Calculated properties

1. Hg2ZnSeTe2 (#44): PBEsol shear modulus (Hill average) 16.41 GPa, Young's modulus (Hill average) 44.16 GPa, Poisson's ratio (Hill average) 0.345, longitudinal speed of sound in a polycrystal 3.077 km/s, transverse speed of sound in a polycrystal 1.495 km/s, elastic Debye temperature 160.6 K
2. Ba2LuPO6 (#225), ε_biax = +0.8% in the (001) plane: r²SCAN calculated band gap 5.10 eV
3. Ba2PdCuAl6 (#166): PBEsol density of states within about 0.2 eV of the Fermi level 0.309 states/eV per atom, shear modulus (Hill average) 39.44 GPa, Young's modulus (Hill average) 98.24 GPa, elastic constant C11 130.3 GPa, elastic constant C12 40.54 GPa, elastic constant C13 31.62 GPa
4. Y3SnAs4 (#221): PBEsol energy of formation -1.13 eV per atom
5. Ta2Nb2CN (P-3m1): PET-MAD-S 1.6 (machine-learned potential) bulk modulus 229 GPa
6. rubidium hexafluorotungstate(V) (#148), constrained to the RbCrF6 lattice: r²SCAN (remark: doubtful: the cells may be in different spin or electronic states, so their differences needn't come from the stated change) density of states within about 0.2 eV of the Fermi level 1.895 states/eV per atom
7. Sn7STe6 (R-3m): r²SCAN lowest optical phonon at the zone centre (negative if imaginary) -66.74 cm⁻¹
8. Ta2Cu (#139): r²SCAN density 14.76 g/cm³, mean distance to the nearest neighbour 2.766 Å, lattice constant a 2.766 Å, lattice constant c 12.51 Å, mean distance from the Cu site to its 12 nearest neighbours 2.773 Å